## Al4 As1 P3 in R3m, No. 160, neutral Al interstitial, calculated in a cell of 48 atoms
DFT (r2SCAN) results
net spin moment of the cell: 1 μB
largest spin moment on one atom: 0.073 μB

## spinel cadmium indate in Fd-3m, No. 227, neutral Cd vacancy, calculated in a cell of 28 atoms
DFT (r2SCAN) results
net spin moment of the cell: 2 μB
largest spin moment on one atom: 0.431 μB

## C4 Si3 Sn1 in P3m1, No. 156, Sc substituting for Sn, +1.5% biaxial strain in the (0001) plane (indexed on the ordered cell), 1 in 4
DFT-PBE results
remark: doubtful: the moment doesn't fit the electron count, so bands are partly filled on this k-mesh
net spin moment of the cell: 0.744 μB
largest spin moment on one atom: 0.069 μB

## PbFe2SnO6 in R3, Bi substituting for Pb, 1 in 4
DFT-PBEsol results
remark: doubtful: the moment doesn't fit the electron count, so bands are partly filled on this k-mesh
net spin moment of the cell: 0.509 μB
largest spin moment on one atom: 3.676 μB